Calculated properties

crystal & symmetry & functional & main peak of electron energy loss by TDDFT [eV] \\
\hline
Ir2Pt2B & P3m1 & time-dependent LDA & 32.3 \\